Simulation summary

At the r2SCAN ΔSCF on HSE06 geometries level, an Al atom (bonded to 3 O at 1.72 to 1.77 Å and 1 N at 1.87 Å; bonded to the added N; 0.5 Å into the amorphous Al2O3 from the interface) at an O vacancy with added N (charge +1; 0.1 Å into the amorphous InGaZnO4 from the interface) in a stack of amorphous Al2O3/amorphous InGaZnO4 heterostructure (remark: atoms' shifts narrowly missed their lab check; one small model of the interface; includes a wider rearrangement of the stack; the frozen core made Al's shifts 12% off in test molecules) shows an Al 2p chemical shift relative to the same atom in the absence of the defect of 0.57 eV.
According to r2SCAN, Fd-3m Ge_(1−x)Te_x with x = 0.463% (2.0×10²⁰ substitutional Te atoms per cm³) (neutral dopants on a regular lattice, r2SCAN cell of the dopant-free crystal, SOC off, L valley used for the CBM) (remark: not checked against measurements; its carriers are neither clearly free nor bound) has a supercell magnetic moment per dopant atom of 0.19 μB, a Te magnetic moment of 0.01 μB and a contribution of Te's neighbours to the magnetic moment of 0.05 μB.
According to LDA, (Sc, Li) co-doped anatase TiO2 (1 Sc_Ti + 1 Li_i in 8 f.u.) (lowest arrangement found, stress-free, space group Cmm2, the ideal anatase cell's axes a ≤ b) (remark: not checked against measurements; functionals give different space groups; the cell is polar, so this may be a frozen ferroelectric's response; includes local shifts around the defects) has a P_ionic from formal oxidation states of 2.4 μC/cm².
At the r2SCAN level, the N–Ti complex (N_i–Ti_Hf) in monoclinic HfO2 (P2_1/c) (lowest formation energy configuration for each q) (remark: not checked against measurements) shows a minimum principal component of the elastic dipole tensor, charge state +1, Fermi level at the valence band maximum (positive for expansion) of -7.5 eV, a second-largest principal value of the elastic dipole tensor P_ij at q = +1 with the Fermi level at the valence band edge (positive sign for expansion) of -0.7 eV and a P_1 in the +1 charge state for E_F = E_v (elastic dipole principal values ordered P_1 ≥ P_2 ≥ P_3, positive for dilatation of the crystal) of 1.9 eV.